Calculated properties

ordered Sn<sub>0.5</sub>Ge<sub>0.5</sub> (space group I-4m2), at 4 GPa | GGA-PBE | density of states within about 0.2 eV of the Fermi level 0.401 states/eV per atom | mean Fermi velocity 13.03 10⁵ m/s
Ga<sub>3</sub>As<sub>2</sub>N<sub>5</sub> (space group I-4m2) | DFT-LDA | density of states within about 0.2 eV of the Fermi level 0.337 states/eV per atom
tetragonal SrRuO<sub>3</sub> (space group I4/mcm), biaxially strained by -2.4% in the (001) plane | GGA-PBE (remark: doubtful) | density of states within about 0.2 eV of the Fermi level 0.470 states/eV per atom | spin polarisation near the Fermi level -21.84 % | energy relative to the unstrained cell 13.91 meV/atom
AlB<sub>3</sub>N<sub>2</sub>P<sub>2</sub> (space group Pmm2) | r²SCAN+rVV10 (remark: doubtful) | density of states within about 0.2 eV of the Fermi level 0.094 states/eV per atom
TaN (space group P63/mmc), on the lattice of HfN | r²SCAN | density of states within about 0.2 eV of the Fermi level 0.222 states/eV per atom
SnCd<sub>3</sub>S<sub>4</sub> (space group Cmmm) | GGA-PBEsol | density of states within about 0.2 eV of the Fermi level 0.144 states/eV per atom
PbSiC<sub>2</sub> (space group Pmm2) | r²SCAN | density of states within about 0.2 eV of the Fermi level 0.291 states/eV per atom | mean Fermi velocity 8.282 10⁵ m/s
PdZnAl<sub>4</sub> (space group I422), biaxially strained by +2.4% in the (100) plane | GGA-PBE | density of states within about 0.2 eV of the Fermi level 0.360 states/eV per atom | energy relative to the unstrained cell 6.291 meV/atom | mean in-plane stress, positive in tension 2.881 GPa
Ti<sub>3</sub>Co<sub>3</sub>Ge<sub>2</sub>Si (space group P-6), +2% biaxial strain in (0001), no Poisson relaxation | GGA-PBE | density of states within about 0.2 eV of the Fermi level 0.858 states/eV per atom
Mo2N (space group I41/amd), -1.5% biaxial strain in the (001) plane | DFT-LDA | density of states within about 0.2 eV of the Fermi level 0.659 states/eV per atom
AgNiCu<sub>2</sub> (space group Cm) | GGA-PBEsol | density of states within about 0.2 eV of the Fermi level 0.523 states/eV per atom | mean Fermi velocity 5.030 10⁵ m/s
MgB<sub>2</sub>Si<sub>2</sub> (space group Pnnm) | GGA-PBE | density of states within about 0.2 eV of the Fermi level 0.239 states/eV per atom
cubic Laves phase CaPt<sub>2</sub> | DFT-LDA | density of states within about 0.2 eV of the Fermi level 0.722 states/eV per atom
WS<sub>2</sub> (space group P-3m1) | GFN1-xTB (tight binding) | density of states within about 0.2 eV of the Fermi level 0.373 states/eV per atom | mean Fermi velocity 4.421 10⁵ m/s | energy relative to the trigonal prismatic (2H) structure 262.1 meV/atom
WSbBi (space group Pmn2<sub>1</sub>) | PW91 | density of states within about 0.2 eV of the Fermi level 0.506 states/eV per atom
Ni4NbGe3 (space group Pm) | DFT-LDA | density of states within about 0.2 eV of the Fermi level 0.600 states/eV per atom
δ′-NbN (space group P6<sub>3</sub>/mmc) | AM05 | density of states within about 0.2 eV of the Fermi level 0.314 states/eV per atom
ordered Hf<sub>0.5</sub>Ti<sub>0.5</sub>Mo (space group P2/m) | GGA-PBE | density of states within about 0.2 eV of the Fermi level 1.121 states/eV per atom
CoPt2NiGe4 (space group Pm) | vdW-DF-C09 | density of states within about 0.2 eV of the Fermi level 0.371 states/eV per atom
Ti<sub>4</sub>Co<sub>5</sub>Ni (space group P4/mmm) | r²SCAN | density of states within about 0.2 eV of the Fermi level 0.727 states/eV per atom | spin polarisation near the Fermi level -3.58 % | largest spin moment on one atom 1.615 μB
ordered Li<sub>3</sub>Cd<sub>0.5</sub>Zn<sub>0.5</sub> (space group R-3m), -3.6% biaxial strain in (0001), no Poisson relaxation | GGA-PBE | density of states within about 0.2 eV of the Fermi level 0.417 states/eV per atom
FeNi<sub>2</sub>Ge (space group P4/mmm), +2% biaxial strain in (001), no Poisson relaxation | DFT-LDA (remark: not the ground state) | density of states within about 0.2 eV of the Fermi level 0.878 states/eV per atom | mean Fermi velocity 1.920 10⁵ m/s | spin polarisation near the Fermi level -64.42 % | largest spin moment on one atom 2.159 μB
ZrVC<sub>2</sub> (space group R-3m) | SCAN | density of states within about 0.2 eV of the Fermi level 0.432 states/eV per atom | mean Fermi velocity 4.176 10⁵ m/s
AlB<sub>4</sub>P<sub>5</sub> (space group R3m) | GGA-PBEsol | density of states within about 0.2 eV of the Fermi level 0.121 states/eV per atom